When CaSeO4 (I41/a) is calculated with r2SCAN meta-GGA, the density is 4.09 g/cm³, the energy above competing phases is -111 meV/atom and the cohesive energy is 4.48 eV/atom. Experiment gives it a density of 3.93 g/cm³ (tetragonal). We ran r2SCAN+rVV10 with the gap of HSE06, with independent particles on Bi2O4Sr (C2/m) and found that its film's extinction coefficient k at 633 nm is 0.00 and its film's refractive index n at 633 nm is 2.23. When AlO4V (Cmcm) is calculated with r2SCAN meta-GGA, the volume is 10.8 Å³/atom. When Mg2SnSiP4 (I-4) is calculated with AMSET without the carriers' screening of phonons (r2SCAN's bands fitted to HSE06's, with spin-orbit coupling), the mobility of electrons at 900 K by AMSET is 30 cm²/(V s), the Seebeck coefficient with 10¹⁹ electrons per cm³ at 900 K by AMSET is -432 μV/K, the mobility of electrons at 900 K by AMSET along the second-best axis is 29 cm²/(V s), the rate at which polar phonons scatter electrons in the pure crystal at 900 K is 92.6 per ps, the share of polar phonons in the pure crystal's scattering of electrons at 900 K is 89 % and the conductivity with 10¹⁹ electrons per cm³ at 900 K by AMSET is 39 S/cm. When Bi2Ca3Ge3O12 (Ia-3d) is calculated with DD-r2SCANH with spin-orbit coupling, the excess of the least direct gap over the band gap by DD-r2SCANH is 0.00 eV. When MoTaTe4 (Pmn21) is calculated with r2SCAN meta-GGA, the density is 8.11 g/cm³, the energy above competing phases is 9 meV/atom, the cohesive energy is 4.12 eV/atom and the states at Fermi level is 0.41 per eV per atom. We ran r2SCAN meta-GGA on ilmenite-type GeO3Zn (R-3) and found that its lattice thermal conductivity in its best direction at 300 K by the Boltzmann equation in r2SCAN is 10.66 W/(m K). When Mg2N3Nb (C2/c) is calculated with HSE06 hybrid DFT, the calculated band gap is 2.31 eV.